{"compound": "orthorhombic CsRb2MgI5", "space_group": "No. 71", "method": "DFT (PBEsol)", "minimum optical phonon frequency ω_min at the Γ point (imaginary modes negative) [cm-1]": 22.04, "mean high-frequency relative permittivity": 3.292, "orientationally averaged refractive index in the long-wavelength limit": 1.814}
{"compound": "tetragonal ordered AlAs0.5Sb0.5", "space_group": "No. 122", "system": "+2.4% biaxial strain in the (001) plane", "method": "DFT (PBEsol)", "minimum optical phonon frequency ω_min at the Γ point (imaginary modes negative) [cm-1]": 75.34, "average κ_L at 300 K [W/m-K]": 28.06, "κ_L perpendicular to c at 300 K [W/m-K]": 29.23, "lattice thermal conductivity in the c direction at 300 K [W/m-K]": 25.72, "directionally averaged lattice thermal conductivity at 300 K without isotope scattering [W/m-K]": 28.49}
{"compound": "cubic inverse perovskite Ca3GeO", "method": "BEEF-vdW", "minimum optical phonon frequency ω_min at the Γ point (imaginary modes negative) [cm-1]": 85.91}
{"compound": "Sc2CuAl3", "space_group": "R-3m", "method": "DFT (PBEsol)", "minimum optical phonon frequency ω_min at the Γ point (imaginary modes negative) [cm-1]": 126.0, "phonon-limited in-plane resistivity ρ_ab at 300 K [μΩ·cm]": 19.37, "phonon-limited resistivity along the c axis at 300 K [μΩ·cm]": 14.78, "λ_ep": 0.308, "electron mean free path at 300 K [nm]": 6.402}
{"compound": "hexagonal Rb2CdZnAs2", "space_group": "No. 187", "method": "PET-MAD-S 1.6+D3(BJ) (machine-learned potential)", "minimum optical phonon frequency ω_min at the Γ point (imaginary modes negative) [cm-1]": 46.26}
{"compound": "ScGaAl2N4", "space_group": "Pmm2", "method": "GAM", "minimum optical phonon frequency ω_min at the Γ point (imaginary modes negative) [cm-1]": 155.7, "mean high-frequency relative permittivity": 5.479, "orientationally averaged refractive index in the long-wavelength limit": 2.341}
{"compound": "tetragonal MoFe3Si2", "space_group": "No. 123", "system": "-0.8% uniaxial strain along [001]", "method": "r2SCAN meta-GGA", "minimum optical phonon frequency ω_min at the Γ point (imaginary modes negative) [cm-1]": 149.5}
{"compound": "cubic CoGaGe", "space_group": "No. 216", "method": "HISS", "minimum optical phonon frequency ω_min at the Γ point (imaginary modes negative) [cm-1]": 189.1}
{"compound": "cubic W6AlSi", "space_group": "No. 200", "method": "SevenNet-0 (machine-learned potential)", "minimum optical phonon frequency ω_min at the Γ point (imaginary modes negative) [cm-1]": 84.45}
{"compound": "orthorhombic InGaAl3P5", "space_group": "No. 44", "method": "r2SCAN+D3(BJ)-ATM", "minimum optical phonon frequency ω_min at the Γ point (imaginary modes negative) [cm-1]": 68.07, "mean high-frequency relative permittivity": 8.106, "orientationally averaged refractive index in the long-wavelength limit": 2.847}
{"compound": "r-boron nitride", "system": "+1.5% uniaxial strain along [11-20]", "method": "rev-vdW-DF2", "minimum optical phonon frequency ω_min at the Γ point (imaginary modes negative) [cm-1]": 743.4}
{"compound": "trigonal PbSi4C4Sn", "space_group": "No. 156", "method": "PET-OMat-S (machine-learned potential)", "minimum optical phonon frequency ω_min at the Γ point (imaginary modes negative) [cm-1]": 23.91}
{"compound": "tetragonal Ta3RuCd2", "space_group": "No. 123", "method": "PET-OMat-S (machine-learned potential)", "minimum optical phonon frequency ω_min at the Γ point (imaginary modes negative) [cm-1]": 57.15}
{"compound": "orthorhombic FeAl (iron monoaluminide)", "space_group": "No. 74", "system": "+3% biaxial strain in the (001) plane, other dimensions held", "method": "PET-OMat-S (machine-learned potential)", "minimum optical phonon frequency ω_min at the Γ point (imaginary modes negative) [cm-1]": 143.0}
{"compound": "cubic LiYAuTl", "space_group": "No. 216", "method": "DFT (PBEsol)", "minimum optical phonon frequency ω_min at the Γ point (imaginary modes negative) [cm-1]": 102.0}
{"compound": "irarsite (IrAsS)", "space_group": "No. 198", "method": "DFT (PBEsol)", "minimum optical phonon frequency ω_min at the Γ point (imaginary modes negative) [cm-1]": 127.7, "mean high-frequency relative permittivity": 15.50, "orientationally averaged refractive index in the long-wavelength limit": 3.937, "extraordinary minus ordinary refractive index": 0.000}
{"compound": "AgIn3P2Te2", "space_group": "P-4m2", "method": "GAM", "minimum optical phonon frequency ω_min at the Γ point (imaginary modes negative) [cm-1]": 28.77}
{"compound": "rhombohedral ordered Ge0.375Sn0.625", "space_group": "No. 160", "method": "r2SCAN meta-GGA", "minimum optical phonon frequency ω_min at the Γ point (imaginary modes negative) [cm-1]": 32.59}
{"compound": "rhombohedral ordered Ge0.875Si0.125", "space_group": "No. 160", "method": "DFT (PBEsol)", "minimum optical phonon frequency ω_min at the Γ point (imaginary modes negative) [cm-1]": 50.60}
{"compound": "tetragonal TiCoSi", "space_group": "No. 129", "system": "at 5 GPa", "method": "HSE06 hybrid DFT", "minimum optical phonon frequency ω_min at the Γ point (imaginary modes negative) [cm-1]": 183.1}
{"compound": "triclinic RbSeO4", "space_group": "No. 2", "method": "HISS", "minimum optical phonon frequency ω_min at the Γ point (imaginary modes negative) [cm-1]": 48.23}
{"compound": "tetragonal AlP (aluminum phosphide)", "space_group": "No. 136", "method": "PET-OMAD-S (machine-learned potential)", "minimum optical phonon frequency ω_min at the Γ point (imaginary modes negative) [cm-1]": 48.73}
{"compound": "orthorhombic ZrS2 (zirconium disulfide)", "space_group": "No. 61", "method": "DFT (PBEsol)", "minimum optical phonon frequency ω_min at the Γ point (imaginary modes negative) [cm-1]": 62.49}
{"compound": "orthorhombic MoCoRh5Al", "space_group": "No. 47", "method": "PET-OMat-S (machine-learned potential)", "minimum optical phonon frequency ω_min at the Γ point (imaginary modes negative) [cm-1]": 117.8}
{"compound": "monoclinic SO2 (sulfur dioxide)", "space_group": "No. 4", "system": "at 6 GPa", "method": "r2SCAN+D3(BJ)", "minimum optical phonon frequency ω_min at the Γ point (imaginary modes negative) [cm-1]": 88.05}
{"compound": "monoclinic BaSF", "space_group": "No. 12", "method": "r2SCAN meta-GGA", "minimum optical phonon frequency ω_min at the Γ point (imaginary modes negative) [cm-1]": 72.31}
{"compound": "Ca2PH", "space_group": "P-3m1", "method": "DFT-LDA", "minimum optical phonon frequency ω_min at the Γ point (imaginary modes negative) [cm-1]": -411.2}
{"compound": "rhombohedral CaLa2SnO6", "space_group": "No. 146", "method": "MACE-MPA-0 (machine-learned potential)", "minimum optical phonon frequency ω_min at the Γ point (imaginary modes negative) [cm-1]": 110.7}
{"compound": "trigonal ordered HfS1.25Te0.75", "space_group": "No. 156", "method": "r2SCAN+rVV10", "minimum optical phonon frequency ω_min at the Γ point (imaginary modes negative) [cm-1]": 12.14}
{"compound": "tetragonal Ag3AuAl4", "space_group": "No. 123", "method": "DFT (PBEsol)", "minimum optical phonon frequency ω_min at the Γ point (imaginary modes negative) [cm-1]": 43.28}
{"compound": "TiZnGa", "space_group": "P-6m2", "method": "DFT (PBEsol)", "minimum optical phonon frequency ω_min at the Γ point (imaginary modes negative) [cm-1]": 82.75, "phonon-limited in-plane resistivity ρ_ab at 300 K [μΩ·cm]": 59.66, "phonon-limited resistivity along the c axis at 300 K [μΩ·cm]": 16.49, "λ_ep": 0.248, "electron mean free path at 300 K [nm]": 7.155}
{"compound": "monoclinic Ba2PbSnO6", "space_group": "No. 12", "method": "DFT (PBEsol)", "minimum optical phonon frequency ω_min at the Γ point (imaginary modes negative) [cm-1]": 55.57}